Computed values

HISS run on Cr2MnZnF8 (space group C2/m), (100) surface, 10.2 Å film (remark: not the ground state) finished: computed E_gap = 1.94 eV
DFT-PBEsol run on CuPt5Co4(101) surface (space group P4/mmm), 10.6 Å film finished: vacuum work function = 4.85 eV